DFT results

DFT-PBEsol predicts that tetragonal Hf₀.₅Zr₀.₅O₂:Si (P42/nmc, Si at 6.25% of cations) (coherent with the (111) plane of the polar phase at +3% biaxial strain, in its own most stable orientation, one SQS supercell (Hf₁₅Zr₁₅Si₂O₆₄)) (remark: the same calculation in r2SCAN+rVV10 missed its lab check; the tetragonal cell is distorted, and is tetragonal only on average) has an energy relative to the monoclinic film of -10.4 meV per formula unit.